Computed values

## Li2PbNb2O7 (lithium lead niobium oxide) (I4/mmm)
SevenNet-l3i5 (machine-learned potential) results
cell volume per atom: 12.4 Å^3/atom

## SnZn2GeO6 (R3), biaxial ε∥ = -3%, (10-10) plane
SevenNet-0 (machine-learned potential) results
energy difference ΔE with respect to the unstrained lattice: 17.91 meV/atom
mean in-plane stress (negative in compression): -8.980 GPa

## TiNi3 intermetallic (Pm-3m), cell parameters taken from TiPt3
DFT (r2SCAN) results
bulk elastic modulus: 38 GPa

## PbGeMo2Te6 (R3)
rev-vdW-DF2 results
ΔHf: 0.04 eV per atom

## ScTiTaO6 (P42nm)
PBEsol+U results
harmonic mean of the directional hole effective masses: 2.075 m_0

## PbSiC2 (P-4m2)
hybrid DFT (HSE06) results
computed direct gap Eg,dir: 1.840 eV

## Ca2VRuO6 (calcium vanadium ruthenium oxide) (P21/c)
PBE+U results
net spin moment: 0.30 μB per atom

## Pb3Si4C3Ge4 (R3m)
DFT (r2SCAN) results
remark: doubtful: it includes the strain energy of another functional's geometry
ΔHf: 0.50 eV per atom

## PF4Br (P4/nmm), cell parameters taken from PF4I
DFT-LDA results
computed band gap: 2.22 eV

## Sc2Ge2Se5 (P-3m1)
DFT-LDA results
ΔHf: -1.03 eV per atom

## Sn3Si2GeO12 (P2)
DFT (r2SCAN) results
remark: without LO-TO splitting
highest Γ-point phonon frequency: 1033 cm⁻¹

## LuGaO3 (lutetium gallium oxide) (P63/mmc), biaxial ε∥ = +1%, (0001) plane
TPSS results
computed band gap: 2.69 eV

## GaAuNI (R3m)
DFT (r2SCAN) results
cell volume per atom: 22.1 Å^3/atom

## Pb4Sn2S4TeSe (Amm2), +0.5% biaxial strain in the (001) plane
PW91 results
computed direct gap Eg,dir: 0.834 eV

## TlCl (thallium chloride) (Fm-3m)
DFT (PBE) results
isotropic Poisson ratio (VRH): 0.329
longitudinal sound velocity vl (polycrystalline): 2.199 km s⁻¹
vt (polycrystal): 1.109 km s⁻¹
Debye temperature from elastic constants: 113.5 K
experiment: TlCl (CsCl type, Pm-3m): Poisson's ratio = 0.33 (300 K, Hill average from single-crystal constants, ultrasonic pulse), transverse speed of sound = 1.159 km/s (298 K, Hill average from single-crystal constants, ultrasonic pulse); TlCl (Pm-3m): longitudinal speed of sound = 2.26 km/s (298 K); TlCl (cubic, Pm-3m): Debye temperature = 126 K (single crystal)

## NbZrVN3 (niobium zirconium vanadium nitride) (Fmm2)
DFT (PBE) results
theoretical density: 7.075 g/cm^3
average nearest-neighbour interatomic distance: 2.108 angstrom
length of lattice vector a: 4.423 angstrom
b lattice parameter: 4.424 angstrom
c: 13.29 angstrom
mean V-site bond distance (CN = 6): 2.211 angstrom

## Au2GeS3 (Cc)
DFT (PBEsol) results
remark: doubtful: the gap is so narrow that the bands may be inverted
harmonic mean of the directional hole effective masses: 0.307 m_0

## SnCrO5 (tin chromium oxide) (I4mm), pressurized to 1.5 GPa
PET-OMat-S (machine-learned potential) results
cell volume per atom: 17.2 Å^3/atom

## PdAg2Cu3Sn2 intermetallic (Pm)
DFT (PBE) results
cell volume per atom: 16.6 Å^3/atom

## LaBiAl2O6 (lanthanum bismuth aluminum oxide) (P4/nbm)
mBJ results
harmonic mean of the directional hole effective masses: 1.181 m_0

## cubic CsO4Cl (F-43m)
DFT (PBE) results
length of lattice vector a: 8.083 angstrom
theoretical density: 2.922 g/cm^3
average nearest-neighbour interatomic distance: 1.791 angstrom
shortest Cs nearest-neighbour distance: 3.412 angstrom
longest Cs bond length in the first coordination shell: 3.412 angstrom
experiment: a = 7.97 Å (cubic, high-temperature phase, above 220 C); CsO4Cl (H0_2, Pnma): density = 3.327 g/cm³

## HfTi2N3 (hafnium titanium nitride) (Immm)
DFT (PBE) results
ΔHf: -1.77 eV per atom

## Sn3SSeTe (Cm)
PET-OMAD-S (machine-learned potential) results
bulk elastic modulus: 35 GPa

## Nd2ZnVO6 (neodymium zinc vanadium oxide) (P4/mmm)
MACE-MPA-0 (machine-learned potential) results
cell volume per atom: 12.0 Å^3/atom

## CsTlF3 (cesium thallium fluoride) (Fm-3m), biaxial ε∥ = -2%, (001) plane
HSE06@PBE results
computed band gap: 2.52 eV

## RuFe3Sn4 intermetallic (R3)
DFT-LDA results
cell volume per atom: 15.5 Å^3/atom

## Ti2PdNiSi4 (titanium palladium nickel silicide) (Pm), +2.25% [010]/[001] shear strain
DFT (PBEsol) results
energy difference ΔE with respect to the unstrained lattice: 2.447 meV/atom
shear stress: 2.466 GPa

## TiF2 (Fm-3m)
SevenNet-l3i5 (machine-learned potential) results
bulk elastic modulus: 129 GPa

## PbCdSSe (R3m), biaxial ε∥ = +1%, (10-10) plane
DFT (PBEsol) results
c: 20.11 angstrom
theoretical density: 7.416 g/cm^3
average nearest-neighbour interatomic distance: 2.803 angstrom
shortest S nearest-neighbour distance: 2.712 angstrom
longest S bond length in the first coordination shell: 2.977 angstrom
lattice strain Δd/d0 of the (10-10) planes: -1.003 %

## Na3SrYSe4 (sodium strontium yttrium selenide) (P-43m)
PET-OMat-S (machine-learned potential) results
longitudinal sound velocity vl (polycrystalline): 3.661 km s⁻¹
vt (polycrystal): 1.677 km s⁻¹
Debye temperature from elastic constants: 175.5 K

## In4SbAs3 (P-43m)
DFT (PBE) results
remark: doubtful; without LO-TO splitting
highest Γ-point phonon frequency: 192 cm⁻¹

## GeSi2N4 (P21/m), +1% biaxial strain in the (001) plane
PET-OMat-S (machine-learned potential) results
cell volume per atom: 11.4 Å^3/atom